| crystal | space group | theory | remark | result |
|---|---|---|---|---|
| C2H4N3O4PZn | Pca2_1, #29 | r2SCAN+rVV10 | - | electrons per atom (filled shells, Zn 3d) 9.9; band centre from the valence band top (filled shells, Zn 3d) -3.74 eV; electrons per atom (filled shells, C 2p) 2.5; band centre from the valence band top (filled shells, C 2p) -4.86 eV; electrons per atom (filled shells, P 3p) 1.1; band centre from the valence band top (filled shells, P 3p) -5.02 eV |
| C4H16N2O8S2Zn | C2/m, #12 | r2SCAN+rVV10 shifted to the HSE06 gap | - | onset of direct absorption at 1 per μm 7.28 eV; computed onset above band gap 0.45 eV; onset of direct absorption at 10 per μm 8.56 eV; direct absorption at 589 nm 0.00 per μm; efficiency of an ideal solar cell 0.5 μm thick by direct absorption 0.0 % |
| Sr2LaPaS6 | R3, #146 | r2SCAN+rVV10 | - | electron density of states mass 29 m_e; effective density of conduction states at 300 K 3.9e+21 per cm³; distance to the next conduction band 0.16 eV; hole mass 5.5 m_e; hole density of states mass 14 m_e; effective density of valence states at 300 K 1.3e+21 per cm³ |
| Sc3Zn2Al3 | Cmcm, #63 | DFT (r2SCAN) | - | mean Bader basin volume (Sc) 12.8 Å³; mean Bader basin volume (Zn) 25.5 Å³; mean Bader basin volume (Al) 20.0 Å³ |
| Bi2Cu2Al2S3Cl8 | P6_3/m, #176 | r2SCAN+rVV10 | - | bulk over shear modulus 2.21; longitudinal sound speed 3.41 km/s; transverse sound speed 1.81 km/s; mean sound speed 2.02 km/s; Debye temperature 207 K; minimum lattice thermal conductivity 0.46 W/(m K) |
| Mn2CoNi2PtAl2 | P-4m2 | DFT (r2SCAN) | - | electrons per atom (filled shells, Mn 3d) 5.6; band centre from the Fermi level (filled shells, Mn 3d) -2.92 eV; electrons per atom (filled shells, Co 3d) 7.9; band centre from the Fermi level (filled shells, Co 3d) -2.35 eV; electrons per atom (filled shells, Ni 3d) 8.8; band centre from the Fermi level (filled shells, Ni 3d) -2.61 eV |
| YSGG garnet | - | DFT (r2SCAN) | - | volume 12.2 Å³/atom |
| Ba2AuGa2 | C2/c, #15 | DFT (r2SCAN) | - | absorption of a small sphere in water (400 to 700 nm) 18 μm²/μm³; absorption of a small sphere in water (700 to 1350 nm) 5.7 μm²/μm³ |
| SrCu2Sn2 | I4/mmm, #139 | DFT (r2SCAN) | - | mean interband ε2 from 800 to 2500 nm 12 |
| RuAuAl2 | P4/mmm, #123 | DFT (r2SCAN) | metallic, and in good metals electrons carry most of the heat | bulk over shear modulus 2.23; longitudinal sound speed 5.40 km/s; transverse sound speed 2.86 km/s; mean sound speed 3.20 km/s; Debye temperature 392 K; minimum lattice thermal conductivity 1.0 W/(m K) |
| Sc4HfN4 | R-3m, #166 | DFT (r2SCAN) | - | mean Bader charge (Sc) 1.60 e; mean Bader charge (Hf) 2.19 e; mean Bader charge (N) -1.98 e |
| Mg15In4Sn | P4/mmm, #123 | DFT (r2SCAN) | - | mean Bader charge (Mg) 1.14 e; mean Bader charge (In) -3.42 e; mean Bader charge (Sn) -3.48 e |
| Pt2PdSn | P4/mmm, #123 | DFT (r2SCAN) | - | width of hyperbolic range 0.00 eV; mean interband ε2 from 800 to 2500 nm 28 |
| TaNbPt | Fmm2, #42 | DFT (r2SCAN) | - | unscreened plasma energy of free electrons 5.83 eV; least unscreened plasma energy over polarisations 5.02 eV; lowest plasmon 15.25 eV; plasmonic quality −ε1/ε2 at 633 nm 0.00; sunlight absorbed by an opaque piece 37 %; daylight through a 10 nm film 15 % |
| Ba3Zn3Ga2 | Cmcm, #63 | DFT (r2SCAN) | - | colour CIELAB (L*) 73; colour CIELAB (a*) -3; colour CIELAB (b*) 0.00; colour CIELAB (C*) 3 |
| Sr4Pd3In | Pmm2, #25 | DFT (r2SCAN) | - | unscreened plasma energy of free electrons 2.91 eV; least unscreened plasma energy over polarisations 1.92 eV; lowest plasmon 6.61 eV; plasmonic quality −ε1/ε2 at 633 nm 0.29; sunlight absorbed by an opaque piece 45 %; daylight through a 10 nm film 41 % |
| K2Ag4Se3 | C2/m, #12 | DFT (r2SCAN) | - | mean Bader charge (K) 0.81 e; mean Bader charge (Ag) 0.23 e; mean Bader charge (Se) -0.85 e |
| Sc4Au2ZnGa | R-3m, #166 | DFT (r2SCAN) | - | states at Fermi level with spin-orbit coupling 0.62 per eV per atom |
| C14H16CuN2O6 | P-1, #2 | r2SCAN+rVV10 | - | volume 9.4 Å³/atom |
| Cs2RbF3 | Immm | DFT (r2SCAN) | - | distance to the next valence band 0.00 eV |
| YFeF6 | C2/m | r2SCAN+U+rVV10 shifted to the HSE06 gap | - | refractive index at long wavelengths 1.54; electronic permittivity 2.38; refractive index at 589 nm 1.56; birefringence at long wavelengths 0.081; birefringence at 589 nm 0.085; Abbe number 53 |
| BaPdCuGa | R3m, #160 | DFT (r2SCAN) | - | volume 23.4 Å³/atom |
| Ca8P5H | I-4 | DFT (r2SCAN) | - | mean electron mass 2.50 m_e |
| Sc8Ge3BiTe4 | R-3m, #166 | DFT (r2SCAN) | - | states at the Fermi level per eV per atom of its element (Sc 3d) 0.34; states at the Fermi level per eV per atom of its element (Ge 4s) 0.001; states at the Fermi level per eV per atom of its element (Ge 4p) 0.058; states at the Fermi level per eV per atom of its element (Bi 6s) 0.001; states at the Fermi level per eV per atom of its element (Bi 6p) 0.054; states at the Fermi level per eV per atom of its element (Te 5s) 0.001 |
| Na2TlVCl6 | P1, #1 | r2SCAN+U+rVV10 | - | magnetisation 0.092 T |
| ScNi2Ge2 | P4/nmm, #129 | DFT (r2SCAN) | - | energy of formation -0.59 eV/atom |
| ordered Ba1.5Sr1.5Pd2 | Amm2, #38 | DFT (r2SCAN) | - | states at the Fermi level per eV per atom of its element (Ba 5d) 0.36; states at the Fermi level per eV per atom of its element (Sr 4d) 0.25; states at the Fermi level per eV per atom of its element (Pd 4d) 0.057 |
| Ba2AuScO6 | R-3m, #166 | r2SCAN shifted to the HSE06 gap | - | refractive index at 589 nm (across c) 2.31; refractive index at 589 nm (along c) 2.40 |
| MgNb2V2O8 | C2 | r2SCAN+U shifted to the HSE06 gap | - | refractive index at long wavelengths 2.22; electronic permittivity 4.91; refractive index at 589 nm 2.64; birefringence at long wavelengths 0.372; birefringence at 589 nm 0.881; onset of direct absorption at 1 per μm 2.21 eV |
| Ir2ZnGa | P4/mmm, #123 | DFT (r2SCAN) | - | computed band gap with spin-orbit coupling 0.00 eV |
| TlSrLaCl6 | P-31c, #163 | r2SCAN+rVV10 | - | mean Bader basin volume (Tl) 33.4 Å³; mean Bader basin volume (Sr) 19.0 Å³; mean Bader basin volume (La) 20.9 Å³; mean Bader basin volume (Cl) 37.3 Å³ |
| CaMn2Bi2 | P2_1/m, #11 | DFT (r2SCAN) | - | net moment 0.00 μB/atom |